{"formula": "trigonal ZrSiC2", "sg": "P3m1, no. 156", "case": "neutral C-site vacancy (VC) (site 3 of 6), 36-site supercell, all Δμ = 0 relative to the elemental phases", "xc": "RPBE", "remark": "doubtful: it includes the strain energy of another functional's geometry", "E_form [eV]": 1.71}
{"formula": "monoclinic FeAl2B6", "sg": "C2/m, no. 12", "case": "neutral B antisite on the Al site (BAl), 27-site supercell, all Δμ = 0 relative to the elemental phases", "xc": "DFT-PBEsol", "E_form [eV]": 2.07}
{"formula": "orthorhombic WMo2Si6", "sg": "C222, no. 21", "case": "neutral Mo-site vacancy (VMo), 36-site supercell, all Δμ = 0 relative to the elemental phases", "xc": "DFT-r2SCAN", "E_form [eV]": 3.09}
{"formula": "Cu", "sg": "Fm-3m", "case": "neutral H interstitial, 27-atom cell, from the pure elements", "xc": "SevenNet-0 (machine-learned potential)", "E_form [eV]": 0.42}
{"formula": "trigonal ordered Cd0.5Zn0.5S0.5Se0.5", "sg": "P3m1, no. 156", "case": "neutral interstitial H atom (H_i), 36-site supercell, all Δμ = 0 relative to the elemental phases", "xc": "DFT-PBEsol", "E_form [eV]": 1.69}
{"formula": "delta′-Ti2N", "sg": "I41/amd", "case": "neutral Ti vacancy, 30-atom cell, Ti-rich", "xc": "PET-MAD-S 1.6 (machine-learned potential)", "E_form [eV]": 3.74}
{"formula": "Cd7S5Se2", "sg": "R3m", "case": "neutral Cd vacancy (site 4 of 7), 42-atom cell, from the pure elements", "xc": "DFT (LDA)", "remark": "doubtful: it includes the strain energy of another functional's geometry", "E_form [eV]": 4.28}
{"formula": "TiZrPTe2", "case": "neutral Te-site vacancy (VTe) (next to 3 Ti) in a sheet, 35-site supercell, all Δμ = 0 relative to the elemental phases", "xc": "DFT-PBEsol", "E_form [eV]": 1.78}